DD-r2SCAN predicts that Si on Hf's site next to Si on Hf's site in monoclinic HfO2 (P21/c) (net spin 1 μB at charge +1 and 0 μB at charge 0) (remark: the host also self-traps holes; from an extrapolated curve; such barriers missed their lab check, and real ones can be far lower) has an E_b,p (classical, CC diagram, q = 0 before capture) of 0.00 eV and a Marcus hole-capture barrier, q = 0 of 0.01 eV.
PBE0-D3(BJ)/SMD//B3LYP-D4 predicts that the Si–Si bond-breaking reaction between HF₂⁻ and Si(SiH₃)(SnH₃)(OH)-SiH₃, a cluster model for SiGeSn, in water (3 extra explicit H2O, [etchant] = 1 M, associative pathway) (remark: this method missed its lab check; the change with temperature is unreliable) has a log₁₀(k_TST/s⁻¹) per bond (80 °C, [etchant] = 1 M) of 0.0.
rev-vdW-DF2 predicts that the band of the C-H stretch of CH bonded to three C (16 modes per cell) on diamond(100)-(2×1), with one H on each dimer atom (cell area 1.0 nm²) has a harmonic band position averaged over modes with intensities as weights of 2936 cm^-1.
DFT-r2SCAN gives a defect pair of interstitial H and La substituting for Zr in m-ZrO₂ (q = 0) a Bader charge of one Zr atom 4.4 Å from the defect center of 2.66 e, a Bader charge of one O atom 4.6 Å from the defect center of -1.35 e and a Bader charge of one O atom 4.7 Å from the defect center of -1.35 e.
DFT-r2SCAN gives a selenium divacancy in cubic ZnSe (lowest-energy configuration for each charge state) (remark: not checked against measurements) a lowest principal value of the defect elastic dipole, q = +2, Fermi energy at the valence-band maximum (expansion positive) of -2.2 eV, an elastic dipole tensor, middle principal component, q = +2, E_F at VBM, positive if the defect expands the lattice of 4.4 eV and a largest eigenvalue of the defect force-dipole tensor at charge +2, with the Fermi level at the valence band edge (positive when the defect expands the lattice) of 5.7 eV.
DFT-HSE06 predicts that Rh on Ti's site in rutile TiO2 (P42/mnm) (charge +2, spin 3/2, about C2 symmetry, nucleus: Ti with 6 O at 1.80 to 2.19 Å, 3.07 Å from the atom with the most spin, mean of 2 alike) (remark: hardly checked against measurements for such a metal; the ground state is unsure) has a principal value of A(⁴⁷Ti) with the smallest magnitude of -1.42 MHz, an intermediate-magnitude principal value of the ⁴⁷Ti hyperfine tensor of -1.72 MHz, a largest-magnitude principal value of the ⁴⁷Ti hyperfine tensor of -3.30 MHz and a core correction A_1c to the isotropic ⁴⁷Ti HFCC of -0.18 MHz.
DFT-r2SCAN gives an O atom (bonded to 1 In, 1 Ga and 2 Zn; 3.90 Å from the defect) at interstitial H (charge +1; as a hydroxyl; nearest metals Zn at 2.5 Å, Zn at 2.5 Å, Zn at 2.6 Å, Ga at 3.1 Å and In at 3.6 Å) in a-In–Ga–Zn–O with cation ratio In:Ga:Zn = 1:3:6 (remark: such values missed their lab check; a learned potential made the glass; includes a lasting rearrangement of the glass) a ¹⁷O C_Q of 2.47 MHz and a η (EFG) of 0.77.
HSE06 on r2SCAN geometries predicts that a Ga atom (bonded to 4 O; 3.31 Å from the defect) at an O vacancy (charge +2; the missing O was bonded to 3 Ga; nearest metals Ga at 2.3 Å, Ga at 2.3 Å, Ga at 2.5 Å, Ga at 3.1 Å and Ga at 3.1 Å) in amorphous Ga2O3 (remark: such values missed their lab check; a learned potential made the glass) has a nuclear quadrupole coupling constant C_Q of ⁷¹Ga of 30.3 MHz.
LAK on r2SCAN geometries gives an O atom (neighbours Zn at 2.00 Å (which has 4 O), In at 2.10 Å (6 O), In at 2.12 Å (5 O); 3.22 Å from the defect) at an O vacancy holding one H (charge +1; as H on metal; the missing O was bonded to 3 In and 1 Zn; nearest metals In at 2.1 Å, In at 2.2 Å, In at 2.6 Å, Zn at 3.3 Å and In at 3.4 Å) in a-In-Zn-O (cation ratio In:Zn = 5:1) (remark: such values missed their lab check; a learned potential made the glass) a ¹⁷O C_Q of 4.30 MHz and a η (EFG) of 0.55.
DFT-r2SCAN gives an O atom (bonded to 4 Zn; 3.11 Å from the defect) at an O vacancy with one H 2.8 Å away (charge -1; as H on metal; the missing O was bonded to 2 Ga and 1 Zn; the metals nearest to the vacant site are Ga at 1.5 Å, Zn at 1.9 Å, Ga at 2.1 Å, Zn at 3.3 Å and Ga at 3.4 Å) in amorphous Ga-Zn oxide (Ga:Zn = 1:1) (remark: such values missed their lab check; a learned potential made the glass; metals trap two of the electrons) a ¹⁷O C_Q of -2.00 MHz and a η (EFG) of 0.42.
r2SCAN+rVV10 gives Ta(NMe2)5 adsorbed on bare hexagonal La2O3(0001) (coverage 0.83 per nm², intact) a min. d(C–La), adsorbate C to surface La of 3.10 angstrom, a min. d(N–La), adsorbate N to surface La of 2.66 angstrom, a min. d(H–La), adsorbate H to surface La of 2.67 angstrom, a min. d(Ta–O), adsorbate Ta to surface O of 2.00 angstrom, a largest change in tantalum-nitrogen bond length on adsorption of 0.284 angstrom and a largest change in carbon-nitrogen bond length on adsorption of -0.013 angstrom.
DFT-HSE06 predicts that W substituting for Bi in monoclinic BiSbTe₃ (#10) (chemically ordered alloy, elemental reservoirs (Δμ_i = 0 for all species)) (remark: an unsure finite-size correction; a hybrid suits this metal reservoir poorly; not checked against measurements) has a formation energy with the Fermi level at midgap of 1.61 eV, a favored charge state for the Fermi level at the gap center of 0.00 e, a defect formation energy ΔH_D,q (q = +2, E_F = E_V) of 1.54 eV, a defect formation energy ΔH_D,q (q = +1, E_F = E_V) of 1.57 eV and a defect formation energy ΔH_D,q (q = 0, E_F = E_V) of 1.61 eV.
LDA on r2SCAN+rVV10 geometries gives a free-standing (100) film of 6 cation layers cut from antipolar orthorhombic (Pbca) Hf0.5Zr0.5O2 (indexed on a 10.0 × 5.2 × 5.1 Å cell, Hf and Zr in alternate planes, with 2 HF taken up on each face per 27 Å² cell) (remark: not checked against measurements; the bare film is only metastable) an energy of adsorption on the initially bare film, per HF (negative when energetically favoured) of -2.550 eV.
HSE06 ΔSCF on r2SCAN geometries predicts that an O atom (neighbours Zn at 1.92 Å (which has 4 O), Zn at 1.93 Å (4 O), In at 2.08 Å (6 O)) in amorphous In-Zn oxide (In:Zn = 1:2) (defect-free, quenched sample 4) (remark: not checked against measurements; a learned potential made the glass) has a ΔBE(O 1s) relative to the O mean in the defect-free film of -0.48 eV.
rev-vdW-DF2 gives Ni(CH2CHCH2)Cp adsorbed on Ni-terminated δ-Ni2Si(100) (axes b < a < c) precovered with 13.4 Si per nm² (surface cell area 1.05 nm²) a q_Bader(ads) of -0.65 e, a ΔWF on adsorption of -0.91 eV and a highest adsorbate normal-mode frequency (harmonic approximation) of 3152 cm^-1.
r2SCAN+rVV10 with HSE06 band edges gives Pt substituting for Ga in tetragonal GaAlSb₂ (#115) (chemically ordered alloy, growth conditions giving the lowest formation energy, Δμ(Pt) = -1.91 eV, Δμ(Ga) = -0.41 eV with respect to elemental Pt and Ga) (remark: not checked against measurements) a defect formation energy ΔH_D,q (q = -1, E_F = E_V) of 3.57 eV and a defect formation energy ΔH_D,q (q = -2, E_F = E_V) of 4.56 eV.
optB88-vdW//rev-vdW-DF2 predicts that the reaction Ru(acac)2(CO)2(g) + Al(C2H5)3(g) → RuAl(s) + 3/2 CHCCCH(g) + 3 C2H4(g) + 6 CO(g) + 7 H2(g) (acac: acetylacetonate) (remark: this method missed its lab check, putting depositions too far uphill) has a ΔE_elec of reaction of 16.52 eV, a Gibbs reaction energy at 200 °C, all gases at 1 bar each of 3.92 eV, a Gibbs reaction energy at 300 °C, all gases at 1 bar each of 1.74 eV and a Gibbs reaction energy at 400 °C, all gases at 1 bar each of -0.45 eV.
CCSD(T)//ωB97X-D3(BJ) predicts that the gas-phase dissociative electron attachment e⁻ + Nb(NtBu)(OH) → Nb(NtBu)⁻ + OH (remark: not checked against measurements; a ground state's spin is unsure; spin-contaminated) has an E_th (thermochemical, 0 K) of 3.84 eV.
ωB97M-V/SMD//B3LYP-D4 predicts that the intermediate in the aqueous oxidation of the Si-Si bond of Si(SiH3)(OH)2-SiH3 (a cluster model of silicon) by HO2⁻ (6 further explicit waters, etchant at 1 mol/L, multistep oxidation; at this point: adduct) has a bond order (Wiberg) of the Si–Si linkage to the departing fragment of 0.83, an IAO partial charge of the central Si of 1.19 e and an IAO charge q(Si) of the leaving atom of 0.26 e.
HSE06 on r2SCAN geometries gives a Zn atom (bonded to 5 O; 3.57 Å from the defect) at an O vacancy holding two H (charge 0; as two H on metals; the missing O was bonded to 4 Zn; nearest metals Zn at 1.9 Å, Zn at 1.9 Å, Zn at 1.9 Å, Zn at 2.2 Å and Ga at 3.5 Å) in amorphous In-Ga-Zn oxide (In:Ga:Zn = 5:1:6) (remark: such values missed their lab check; a learned potential made the glass) a C_Q(⁶⁷Zn) of -25.5 MHz.
r2SCAN on r2SCAN+rVV10 geometries gives the reaction Ga-O + HCl → Ga-Cl + H-O of one molecule with one Ga-O bond in non-crystalline InGaZnO₄ (representative Ga–O bond of 1.92 Å, attacked Ga 5-coordinated by O, leaving O bonded to 1 Ga, 2 Zn and 1 In at 102°, 105° and 109° to the bond) (remark: the same calculation in r2SCAN+rVV10 missed its lab check on reaction energies; a learned potential made the glass; other bonds change too; the search is unsure in glasses with a metal; the molecule falls apart with no barrier; the attacked bond doesn't fully break; includes a lasting rearrangement of the glass) a product-state energy with the free molecule plus empty glass as the zero of energy (negative = more stable) of 1.36 eV.
PBEsol ΔSCF on HSE06 geometries gives a Ga atom (bonded to 3 N at 1.87 to 1.89 Å and 1 H at 1.95 Å; bonded to the added H; 3.3 Å into the GaN from the interface at the N face (000-1) of GaN) at interstitial H (charge +1; 5.2 Å into the GaN from the interface at the N face (000-1) of GaN) in a stack of slab of GaN with Si₃N₄-covered polar faces (remark: atoms' shifts narrowly missed their lab check; one small model of the interface) a Ga 2p core-level shift (CLS) referenced to the same atom in the defect-free cell of 1.17 eV, an initial-state contribution to the Ga 2p core-level shift relative to the same atom without the defect of 1.28 eV and a final-state relaxation contribution to the Ga 2p BE shift vs. the same atom with no defect of -0.11 eV.
r2SCAN+rVV10 predicts that the reaction O-Zr(NEtMe)3* + H2 → O-ZrH(NEtMe)2* + HNEtMe (co-reactant's ligand exchange; following O-H* + Zr(NEtMe)4 → O-Zr(NEtMe)3* + HNEtMe; the grafted Zr is bonded to one O and one OH of the surface) on low-cristobalite SiO₂(101) carrying 4.9 single (Q³) SiOH groups per 100 Å² (1.63 nm² supercell) (remark: not checked against measurements) has a pre-reaction adsorption energy (negative = energetically favorable) of -0.09 eV, an energy of the separated products relative to the separated reactants of 1.37 eV, a final-state energy with the by-product desorbed, referenced to the isolated reactants (best site found) of 0.95 eV, a ΔE_rxn from separated reactants to products still adsorbed on the surface of 0.40 eV and a desorption energy of the gas-phase product of 0.97 eV.
PBEsol on HSE06 geometries gives Pd substituting for Ga in wurtzite GaN (#186) (charge -1, spin 1, about Cs symmetry, nucleus: N with 3 Ga at 1.90 to 1.91 Å and 1 Pd at 2.14 Å, 2.14 Å from the atom with the most spin) a ¹⁴N Fermi contact hyperfine constant of 13.9 MHz, a ¹⁴N dipolar HFCC A_dip (A∥ = A_iso + 2A_dip) of 5.26 MHz, a ¹⁴N nuclear quadrupole coupling constant of 0.56 MHz and a spin density integrated over the atom's Voronoi cell of 0.239 electrons.
transition-state theory with Eckart tunneling on ωB97M-V//ωB97X-D3(BJ) gives the gas-phase reaction HfCpCl3 + SiCl(OSiH3)3 → HfCl4 + Si(OSiH3)3(cyclo[CHCHCHCHCH]) (second reactant: a molecular model of a chloride; surface modeled: silica) (remark: not checked against measurements) a common logarithm of the limiting high-pressure reaction probability per collision at 100 °C of -36.3, a common logarithm of the limiting high-pressure reaction probability per collision at 200 °C of -30.4, a common logarithm of the limiting high-pressure reaction probability per collision at 300 °C of -26.5 and a common logarithm of the limiting high-pressure reaction probability per collision at 400 °C of -23.7.
RPBE + harmonic transition-state theory on rescaled r2SCAN geometries and vibrations gives Br interstitial migration in cubic WN (#221) (Br on the N sublattice in equilibrium, displaced N ejected, ambient 1 bar HBr plus 1 bar H₂, dilute-limit, compound formation neglected) (remark: not checked against measurements; the lowest interstitial has a host atom off its site, which may take a high barrier to reach; in the undisturbed crystal it would dissolve less, bind to vacancies much more strongly and perhaps move faster; the small cell strains the interstitial, raising its energy; one saddle of the network is mostly a move of host atoms, with an assumed prefactor; a lower path may have been missed) a common logarithm of the permeability coefficient in atoms per metre per second at 100 °C of -128.4, a common logarithm of the permeability coefficient in atoms per metre per second at 400 °C of -64.0 and a common logarithm of the permeability coefficient in atoms per metre per second at 800 °C of -34.0.
HSE06 on r2SCAN+rVV10 geometries predicts that perovskite CaTiO₃:(Bi,K) with 1 Bi and 1 K on the Ca sublattice, 8 formula units (lowest-energy configuration found, zero stress, space group Pmm2) (remark: not checked against measurements; functionals give different space groups) has a calculated band gap of 3.72 eV.
ωB97M-V/C-PCM//B3LYP-D4 gives the aqueous cleavage of the In-P bond of In(OH)2(H2O)-PH2 (a cluster model of InP) by HF (2 further explicit waters, etchant at 1 mol/L, an alternative to the lowest path found, a path on which the metal first binds the new group) (remark: this method missed its lab check; the metal has fewer neighbors than in many solids, so may react far more easily than its film; the metal may hold too few waters; ωB97M-V's barriers on metals are below measured ones) an overall free-energy barrier ΔG‡ (25 °C, largest climb from the reactants or any earlier minimum) of 98.4 kJ mol⁻¹.
r2SCAN+rVV10 on rescaled rev-vdW-DF2 geometries gives N diffusion into the Mo(111) surface (5.8 at./nm² of adsorbed N (3 per simulation cell), weakest-bound atom migrating from the shallower (≤ 2.15 Å) to the deeper (2.15–4.3 Å) subsurface region, most stable site in each, others as surface spectators) (remark: not checked against measurements) an overall activation barrier E_a (not ZPE-corrected) of 1.70 eV.
DFT-r2SCAN predicts that an In atom (bonded to 4 O; 3.71 Å from the defect) at an O vacancy (charge 0; the missing O was bonded to 4 In; nearest metals In at 1.7 Å, In at 2.4 Å, In at 2.5 Å, In at 2.8 Å and Zn at 3.7 Å) in a-In-Zn-O (cation ratio In:Zn = 2:1) (remark: such values missed their lab check, which had only other elements; a learned potential made the glass; includes a lasting rearrangement of the glass) has a ¹¹⁵In nuclear quadrupole coupling constant (C_Q) of 361 MHz and a η (EFG) of 0.31.
harmonic transition-state theory on optB88-vdW//rev-vdW-DF2 predicts that the reaction NbF5* → NbF4* + F* on Si-terminated NbSi2(10-12) precovered with 7.8 Cl per nm² (1.53 nm² cell) (remark: the same calculation in rev-vdW-DF2 missed its lab check on clean surfaces' barriers; the layer has a lower arrangement that the search missed; the surface itself rearranges; counts from the reactant's rearranged layer; any barrier to entering the layer is left out; may be too fast, as any rise to the separated fragments isn't counted) has a log10(s_r) at 300 °C, with s_r the reactive sticking coefficient without blocking by the layer of -4.8.
harmonic transition-state theory on rev-vdW-DF2 gives CF₃CO* dissociation to CCF₃* + O* on O/Ir(111) with an initial coverage of 5.8 O atoms/nm² (surface cell area 1.03 nm²) (remark: this method missed its lab check on clean surfaces' barriers; the barrier may be too high, as the path starts above the reactants' lowest state) a base-10 logarithm of the forward reaction rate constant in s⁻¹ at 200 °C of -6.9, a base-10 logarithm of the forward reaction rate constant in s⁻¹ at 300 °C of -3.4, a base-10 logarithm of the forward reaction rate constant in s⁻¹ at 400 °C of -1.0 and a lg(k_rev/s⁻¹) at 300 °C, site-normalised, unit coverages of -1.8.